Simulation summary

harmonic transition-state theory on RPBE//rev-vdW-DF2 gives the reaction MoCp2Cl2* → Mo(cyclo[CCHCHCHCH])CpCl2* + H* on Mo(110) precovered with 11.4 Si per nm² (1.75 nm² cell) (remark: the surface itself rearranges; may be too fast, as any rise to the separated fragments isn't counted; the reactant is unbound in this method, so this means little) a log10 k$_{fwd}$ (s⁻¹) at 200 °C of 2.4, a log10 k$_{fwd}$ (s⁻¹) at 300 °C of 4.2 and a log10 k$_{fwd}$ (s⁻¹) at 400 °C of 5.5.
harmonic transition-state theory on RPBE//rev-vdW-DF2 gives the reaction Ir(MeCp)(chd)* + O* → Ir(MeCp)* + cyclo[CH(O)CHCH2CH2CHCH]* on Ir(111) precovered with 5.0 O per nm² (1.61 nm² cell, chd: 1,3-cyclohexadiene) (remark: the path may rise further; only an estimate, as no saddle converged; may be too fast, as any rise to the separated fragments isn't counted) a log10 of the forward rate constant in s⁻¹ at 200 °C, per site at unit coverages of 9.4, a log10 of the forward rate constant in s⁻¹ at 300 °C, per site at unit coverages of 10.1 and a log10 of the forward rate constant in s⁻¹ at 400 °C, per site at unit coverages of 10.5.
harmonic transition-state theory on RPBE//rev-vdW-DF2 gives the splitting of surface-bound H$_2$O into surface-bound OH and one hydrogen adatom on ruthenium (0001) precovered with methylcyclopentadienyl at an areal density of 1.9 nm⁻² (simulation cell of 1.59 nm² in the surface plane) a log10 k$_{fwd}$ (s⁻¹) at 200 °C of 6.5, a log10 k$_{fwd}$ (s⁻¹) at 300 °C of 7.6, a log10 k$_{fwd}$ (s⁻¹) at 400 °C of 8.3 and a lg(k$_{rev}$/s⁻¹) at 300 °C, site-normalised, unit coverages of 3.6.
harmonic transition-state theory on RPBE//rev-vdW-DF2 gives Al(N(CH$_3$)$_2$)* + H* → Al* + HN(CH$_3$)$_2$* on Al/Ru-terminated RuAl(110) (remark: the saddle is only one stage's, and another may be higher; DFT didn't follow the whole path) a log10 of the forward rate constant in s⁻¹ at 200 °C, per site at unit coverages of -4.6, a log10 of the forward rate constant in s⁻¹ at 300 °C, per site at unit coverages of -1.6, a log10 of the forward rate constant in s⁻¹ at 400 °C, per site at unit coverages of 0.5 and a lg(k$_{rev}$/s⁻¹) at 300 °C, site-normalised, unit coverages of 7.4.
harmonic transition-state theory on r2SCAN+rVV10//rev-vdW-DF2 predicts that the reaction Rh(C2H4)2(acac)* → Rh(CH3C(O)CHC(CH2)O)(C2H4)2* + H* on Rh(111) precovered with 15.9 Si per nm² (1.57 nm² cell, acac: acetylacetonate) (remark: the same calculation in rev-vdW-DF2 missed its lab check on clean surfaces' barriers; the slab's lower magnetic state isn't used) has a log10 k$_{fwd}$ (s⁻¹) at 200 °C of -5.9, a log10 k$_{fwd}$ (s⁻¹) at 300 °C of -2.7, a log10 k$_{fwd}$ (s⁻¹) at 400 °C of -0.5, a lg(k$_{rev}$/s⁻¹) at 300 °C, site-normalised, unit coverages of -17.7 and a log10 of the reaction probability per incident gas molecule at 300 °C of -12.2.
harmonic transition-state theory on RPBE//rev-vdW-DF2 gives the reaction NiCl2* + Al* → AlCl* + NiCl* on Ni(111) (remark: the saddle is only one stage's, and another may be higher; a lower minimum lies just before the saddle; DFT didn't follow the whole path) a log10 of the forward rate constant in s⁻¹ at 200 °C, per site at unit coverages of 13.0, a log10 of the forward rate constant in s⁻¹ at 300 °C, per site at unit coverages of 13.1 and a log10 of the forward rate constant in s⁻¹ at 400 °C, per site at unit coverages of 13.1.
harmonic transition-state theory on RPBE//rev-vdW-DF2 predicts that the reaction cyclo[CH2CH2CH2CHCHCH]* → chd* + H* on Si-terminated hexagonal MoSi2(10-11) (chd: 1,3-cyclohexadiene) has a log10 k$_{fwd}$ (s⁻¹) at 200 °C of 1.4, a log10 k$_{fwd}$ (s⁻¹) at 300 °C of 3.3, a log10 k$_{fwd}$ (s⁻¹) at 400 °C of 4.6 and a lg(k$_{rev}$/s⁻¹) at 300 °C, site-normalised, unit coverages of 2.4.
harmonic transition-state theory on RPBE//rev-vdW-DF2 gives the reaction Si2Cl6* → 2 SiCl3* on Si-terminated C54-TiSi2(111) precovered with 3.3 (Cp) per nm² (simulation cell of 1.82 nm² in the surface plane) (remark: only an estimate, as no saddle converged; may be too fast, as any rise to the separated fragments isn't counted; the reactant is unbound in this method, so this means little) a log10 k$_{fwd}$ (s⁻¹) at 200 °C of -11.4, a log10 k$_{fwd}$ (s⁻¹) at 300 °C of -6.8 and a log10 k$_{fwd}$ (s⁻¹) at 400 °C of -3.6.
harmonic transition-state theory on optB88-vdW//rev-vdW-DF2 predicts that the reaction cyclo[CCHCHCHCHCH]* → CHCHCHCHCHC* on Co(0001) (remark: the same calculation in rev-vdW-DF2 missed its lab check on barriers) has a log10 k$_{fwd}$ (s⁻¹) at 200 °C of 5.3, a log10 k$_{fwd}$ (s⁻¹) at 300 °C of 6.6, a log10 k$_{fwd}$ (s⁻¹) at 400 °C of 7.5 and a log10(k_−1/s⁻¹), reverse step, T = 300 °C of 6.7.
harmonic transition-state theory on optB88-vdW//rev-vdW-DF2 gives the elementary step CoCl$_2$* → CoCl* + Cl* on the Si termination of CoSi$_2$(111) at 10.8 nm⁻² H precoverage (simulation cell of 1.12 nm² in the surface plane) (remark: the same calculation in rev-vdW-DF2 missed its lab check on clean surfaces' barriers) a log10 k$_{fwd}$ (s⁻¹) at 200 °C of 1.8, a log10 k$_{fwd}$ (s⁻¹) at 300 °C of 3.7, a log10 k$_{fwd}$ (s⁻¹) at 400 °C of 5.1, a lg(k$_{rev}$/s⁻¹) at 300 °C, site-normalised, unit coverages of -0.2 and a log10 γ (reaction probability per gas-phase collision with the surface, no blocking by the layer, 300 °C) of 0.0.
harmonic transition-state theory on RPBE//rev-vdW-DF2 predicts that the reaction CHOH* → CH* + OH* on Si-terminated HfSi(210) (axes b < c < a) has a log10 k$_{fwd}$ (s⁻¹) at 200 °C of 11.6, a log10 k$_{fwd}$ (s⁻¹) at 300 °C of 11.9, a log10 k$_{fwd}$ (s⁻¹) at 400 °C of 12.2 and a lg(k$_{rev}$/s⁻¹) at 300 °C, site-normalised, unit coverages of -2.9.
harmonic transition-state theory on r2SCAN+rVV10//rev-vdW-DF2 gives dissociation of adsorbed CuI into Cu and I on the Al-terminated (001) surface of θ-CuAl$_2$ at a C$_2$H$_5$ precoverage of 6.2 nm⁻² (simulation cell of 1.46 nm² in the surface plane) (remark: the same calculation in rev-vdW-DF2 missed its lab check on clean surfaces' barriers; the surface itself rearranges; the layer rearranges into a higher form than its reference, and a lower one may exist; the layer has a lower arrangement that the search missed; the barrier may be too high, as the path starts above the reactants' lowest state; the saddle has no imaginary mode on a rigid slab) a log10 k$_{fwd}$ (s⁻¹) at 200 °C of 4.3, a log10 k$_{fwd}$ (s⁻¹) at 300 °C of 5.7 and a log10 k$_{fwd}$ (s⁻¹) at 400 °C of 6.6.
harmonic transition-state theory on RPBE//rev-vdW-DF2 gives the reaction tmeda* → CH3N(CH3)CH2CHN(CH3)CH3* + H* on Al-terminated NiAl(100) (tmeda: tetramethylethylenediamine) a log10 k$_{fwd}$ (s⁻¹) at 200 °C of -0.4, a log10 k$_{fwd}$ (s⁻¹) at 300 °C of 2.0, a log10 k$_{fwd}$ (s⁻¹) at 400 °C of 3.6, a lg(k$_{rev}$/s⁻¹) at 300 °C, site-normalised, unit coverages of -3.3 and a log10 of the reaction probability per incident gas molecule at 300 °C of -16.7.
harmonic transition-state theory on r2SCAN+rVV10//rev-vdW-DF2 predicts that the reaction SiH$_3$N(CH$_3$)$_2$* → N(CH$_3$)$_2$* + SiH$_3$* on Si-terminated TaSi$_2$(10$\bar{1}$2) precovered with 7.9 CH$_3$ per nm² (simulation cell of 1.53 nm² in the surface plane) (remark: the same calculation in rev-vdW-DF2 missed its lab check on clean surfaces' barriers; the surface itself rearranges; an adsorbed state may be short-lived; it may split as it lands; the layer has a lower arrangement that the search missed; the saddle has no imaginary mode on a rigid slab; the layer rearranges into a higher form than its reference, and a lower one may exist; may be too fast, as any rise to the separated fragments isn't counted) has a log10 k$_{fwd}$ (s⁻¹) at 200 °C of -5.7, a log10 k$_{fwd}$ (s⁻¹) at 300 °C of -3.1 and a log10 k$_{fwd}$ (s⁻¹) at 400 °C of -1.2.
harmonic transition-state theory on r2SCAN+rVV10//rev-vdW-DF2 predicts that the reaction Pt(CH3)3(Cp)* + H* → Pt(CH3)3* + CpH* on Si-terminated PtSi(011) (axes b < a < c) precovered with 2.5 H per nm² (simulation cell of 1.58 nm² in the surface plane) (remark: the same calculation in rev-vdW-DF2 missed its lab check on clean surfaces' barriers; the path may rise further; only an estimate, as no saddle converged; may be too fast, as any rise to the separated fragments isn't counted) has a log10 of the forward rate constant in s⁻¹ at 200 °C, per site at unit coverages of -0.8, a log10 of the forward rate constant in s⁻¹ at 300 °C, per site at unit coverages of 1.5 and a log10 of the forward rate constant in s⁻¹ at 400 °C, per site at unit coverages of 3.1.
harmonic transition-state theory on rev-vdW-DF2 predicts that SiCl$_3$CH$_3$* dissociation to SiCl$_2$CH$_3$* and Cl* on NiSi(010) with mixed Ni/Si termination (indexed with b < a < c) (remark: this method missed its lab check on barriers) has a log10 k$_{fwd}$ (s⁻¹) at 200 °C of 4.0, a log10 k$_{fwd}$ (s⁻¹) at 300 °C of 5.4, a log10 k$_{fwd}$ (s⁻¹) at 400 °C of 6.4, a lg(k$_{rev}$/s⁻¹) at 300 °C, site-normalised, unit coverages of -3.9 and a log10 of the reaction probability per incident gas molecule at 300 °C of -7.3.